Simulation summary

TiAlN2 in R-3m, (11-20) surface, 5.8 Å film / DFT-PBEsol / near-Fermi-level density of states (DOS, window half-width ≈ 0.2 eV) 0.491 states/eV per atom
Fe$_3$Co$_2$Pt in P-3m1, trigonal / DFT-r2SCAN / bulk modulus K 197 GPa
K$_2$MnCl$_4$Br$_2$ in I4/mmm, tetragonal, In$_{\mathrm{Mn}}$ center, 1-in-4 replacement / r2SCAN+rVV10 / ΔE$_{sub}$ 1.04 eV
AgIn2Te3I in Cm, (010) surface, 11.1 Å film / DFT-HSE06 / conduction band minimum below the vacuum level 4.13 eV
V$_7$Mo$_2$ in C2/m, monoclinic, (100) surface, 17.9 Å thick layer / DFT-PBEsol / near-Fermi-level density of states (DOS, window half-width ≈ 0.2 eV) 1.337 states/eV per atom
CoNiCu2 in P3m1, (11-20) surface, 3.7 Å film / DFT-r2SCAN / net magnetic moment μ 0.70 μB per atom
K$_2$IClF$_2$ in I4mm, tetragonal / PET-MAD-S 1.6 (machine-learned potential) / cell volume per atom 25.1 Å^3/atom
Ti$_3$InAl$_2$ in P4/mmm, tetragonal, Mo$_{\mathrm{Ti}}$ center (next to 8 Al and 4 Ti), 1-in-12 replacement / r2SCAN+SOC / ΔE$_{sub}$ 0.44 eV
HfTaSe in P4/nmm, tetragonal / MS-B86bl / near-Fermi-level density of states (DOS, window half-width ≈ 0.4 eV) 0.554 states/eV per atom
Nb$_4$InC$_2$P in P-6m2, hexagonal, (11-20) surface, 8.0 Å thick layer / DFT-r2SCAN / nearest-neighbor distance averaged over all atoms 2.283 angstrom / geometric slab thickness excluding atomic radii 7.075 angstrom / minimum interatomic distance 2.048 angstrom
ZrAg2 in I4/mmm, (100) surface, 7.0 Å film / DFT-r2SCAN / calculated E$_{gap}$ 0.00 eV
Pb3SSe2 in C2/c, neutral Se interstitial, 36-atom cell / DD-r2SCANH / calculated width of the largest electronic gap close to E$_F$ 0.723 eV / calculated E$_{gap}$ (HOMO-LUMO) 0.723 eV
CaZrIr4Si4 in P4/mmm, Pd substituting for Ir, 1 in 12 / DFT-HSE06 / near-Fermi-level density of states (DOS, window half-width ≈ 0.4 eV) 0.230 states/eV per atom
3R-copper gallium oxide, Bi$_{\mathrm{Ga}}$ center, x_Bi = 7.69% / DFT-HSE06 / a 3.034 angstrom / c lattice constant 17.16 angstrom / mean dopant–neighbour distance over the 6 closest atoms 2.292 angstrom / lattice volume change on a per-atom basis 3.773 %
MgCd$_2$ZnTe$_4$ in P1, triclinic / DFT-r2SCAN / a 6.432 angstrom / b-axis length 7.866 angstrom / c lattice constant 11.99 angstrom
TiCoCu in P4/nmm, Zn substituting for Cu, 1 in 8 / DFT-r2SCAN (remark: doubtful: it includes the strain energy of another functional's geometry) / ΔE$_{sub}$ 0.07 eV